Computed values

Task: estimate the ωB97M-V//r²SCAN+rVV10 result for tetrakis(tert-butoxo)hafnium adsorbed on chlorinated monoclinic HfO2(-111), with 2.3 terminal Cl and 6.9 bridging Cl per nm² (1.31 nm² cell) (remark: not checked against measurements; includes the strain of a crowded layer).
Answer: energy of molecular adsorption, with negative values meaning bound -1.15 eV

Task: estimate the ωB97M-V//r²SCAN+rVV10 result for H2 adsorbed on methylated amorphous SiO2 (a model of SiOCH), with 2.8 Si-CH3 and 1.4 OH per nm², carrying the product of O-H* + Ru(dmpd)2 → O-Ru(dmpd)* + Hdmpd (1.45 nm² cell) (remark: not checked against measurements; one patch of a glass that a learned potential made; the precursor's own reaction is doubtful; the slab may have a lower form).
Answer: energy of molecular adsorption, with negative values meaning bound -0.59 eV

Q: What does rev-vdW-DF2//r²SCAN+rVV10 give for bis(acetylacetonato)dicarbonylruthenium adsorbed on a full inhibitor layer of acetylacetone (enol) (bound by Hacac → C5H7O2* + ½ H2; 2.5 per nm²), less one molecule per cell, on clean ruthenium (0001) surface (surface cell area 1.57 nm²) (remark: not checked against measurements)?
A: The energy of molecular adsorption, with negative values meaning bound is -1.30 eV.

Task: estimate the optB88-vdW//r²SCAN+rVV10 result for HfCl4 adsorbed on a full inhibitor layer of (dimethylamino)dimethyl(3,3,3-trifluoropropyl)silane (bound by SiMe2(C2H4CF3)(NMe2) → SiC6H13NF3* + CH3*; 1.3 per nm²), less one molecule per cell, on clean tungsten (110) surface (surface cell area 1.48 nm²) (remark: not checked against measurements).
Answer: energy of molecular adsorption, with negative values meaning bound -2.63 eV

Task: estimate the rev-vdW-DF2//r²SCAN+rVV10 result for MoCl5 adsorbed on a full inhibitor layer of diethyl sulfide (bound by Et2S → C2H5S* + C2H5*; 2.2 per nm²), less one molecule per cell, on bare TiN(100) (1.78 nm² cell) (remark: not checked against measurements; its electronic state is in doubt).
Answer: energy of molecular adsorption, with negative values meaning bound -4.74 eV